First-principles data

Q: What does DFT-r2SCAN give for MnAu8In2 (Immm, No. 71) (remark: metallic, and in good metals electrons carry most of the heat)?
A: The K/μ is 6.20, the longitudinal elastic wave velocity (v_l) is 3.11 km s⁻¹, the shear sound velocity is 1.13 km s⁻¹, the Debye velocity is 1.29 km s⁻¹, the T_Debye is 144 K and the minimum lattice thermal conductivity is 0.42 W/m-K.